DFT results

* InAlSe2 (I4/mcm): HSEsol mass per unit volume 5.02 g/cm^3, energy relative to competing phases 43 meV per atom